| Formula | System | Theory | Remark | Removal energy (at the easiest site found, with any ligands taken from the surface) [eV] |
|---|---|---|---|---|
| initially bare 4H-SiC(11-20), after adsorbing 22.4 H per nm² | removal of one surface atom as CH4(g), 1.07 nm² cell | HSE06//r²SCAN+rVV10 | not checked against measurements; a rebuilt layer, which a real surface needn't reach; an upper bound | 2.94 |